We ran r²SCAN+rVV10 on ZrO2:Gd (Pca2₁, 12.5% cation-site substitution, 3.12% of O sites vacant for charge balance) (single-domain (001) epitaxial film at 0% in-plane biaxial strain, single Zr28Gd4O62 SQS, 1 ∥ long axis, 3 ∥ polarization defined relative to the fluorite phase) (remark: not checked against measurements; a more distorted form of the stress-free polar phase is lower) and found that its out-of-plane d33,f of a substrate-clamped film is -2.95 pm/V. We ran r²SCAN on wurtzite AlN with Ca on 16.7% of the cation sites and Zr on 16.7% of the cation sites ((0001) film at +1% biaxial strain, one quasi-random Al32Ca8Zr8N48 cell, single domain) (remark: the same calculation in r2SCAN+rVV10 missed its lab check) and found that its out-of-plane d33,f of a substrate-clamped film is 9.24 pm/V. We ran r²SCAN+rVV10 on polar orthorhombic (Pca21) ZrO2 with Ge on 6.25% of the cation sites ((001) film at 0% biaxial strain, one quasi-random Zr30Ge2O64 cell, single domain, axis 1 the long one and 3 along the polarization as counted from fluorite) (remark: not checked against measurements) and found that its out-of-plane d33,f of a substrate-clamped film is -4.96 pm/V. When wurtzite GaN with 16.7% Mg and 16.7% Si on the cation sublattice ((0001)-oriented film at +2% biaxial strain, single Ga32Mg8Si8N48 special quasirandom structure, monodomain) is calculated with LDA (remark: the same calculation in r2SCAN+rVV10 missed its lab check), the out-of-plane d33,f of a substrate-clamped film is 4.01 pm/V. We ran GGA-PBEsol on ZrO2:Ba (Pca2₁, 6.25% cation-site substitution, 3.12% of O sites vacant for charge balance) (single-domain (111) epitaxial film at +2% in-plane biaxial strain, single Zr30Ba2O62 SQS, 1 ∥ long axis, 3 ∥ polarization defined relative to the fluorite phase) (remark: not checked against measurements; the polar phase is strongly distorted) and found that its out-of-plane d33,f of a substrate-clamped film is 0.55 pm/V. When wurtzite AlN with 16.7% Mg and 16.7% Hf on the cation sublattice ((0001)-oriented film at -2% biaxial strain, single Al32Mg8Hf8N48 special quasirandom structure, monodomain) is calculated with GGA-PBEsol (remark: the same calculation in r2SCAN+rVV10 missed its lab check), the out-of-plane d33,f of a substrate-clamped film is 6.89 pm/V. When w-ZnO:Mg with Mg at 16.7% of cation sites ((0001)-oriented film at +2% biaxial strain, single Zn40Mg8O48 special quasirandom structure, monodomain) is calculated with LDA (remark: the same calculation in r2SCAN+rVV10 missed its lab check), the out-of-plane d33,f of a substrate-clamped film is 9.70 pm/V. When polar orthorhombic (Pca21) Hf0.5Zr0.5O2 with Al on 6.25% of the cation sites and W on 3.12% of the cation sites (stress-free, one Zr15Hf14Al2WO64 SQS, monodomain, 1 = long axis, 3 = polarization direction with fluorite as the nonpolar reference) is calculated with LDA (remark: not checked against measurements), the d33,f with in-plane substrate clamping, along c is -4.75 pm/V. When w-GaN:Gd with Gd at 33.3% of cation sites ((0001)-oriented film at +1% biaxial strain, single Ga32Gd16N48 special quasirandom structure, monodomain) is calculated with r²SCAN+rVV10 (remark: this method missed its lab check), the out-of-plane d33,f of a substrate-clamped film is 8.23 pm/V. We ran r²SCAN on ZrO2:Lu (Pca2₁, 6.25% cation-site substitution, 1.56% of O sites vacant for charge balance) (single-domain (001) epitaxial film at 0% in-plane biaxial strain, single Zr30Lu2O63 SQS, 1 ∥ long axis, 3 ∥ polarization defined relative to the fluorite phase) (remark: not checked against measurements) and found that its out-of-plane d33,f of a substrate-clamped film is -3.28 pm/V. When w-AlN:La with La at 33.3% of cation sites ((0001)-oriented film at +1% biaxial strain, single Al32La16N48 special quasirandom structure, monodomain) is calculated with GGA-PBEsol (remark: the same calculation in r2SCAN+rVV10 missed its lab check), the out-of-plane d33,f of a substrate-clamped film is 6.55 pm/V. We ran LDA on o-ZrO2 (Pca2₁, polar) (biaxially strained (-3%) (001) film, monodomain state, direction 1 the long axis and direction 3 the polar axis, with P measured from fluorite) (remark: not checked against measurements; functionals disagree widely) and found that its out-of-plane d33,f of a substrate-clamped film is -1.99 pm/V.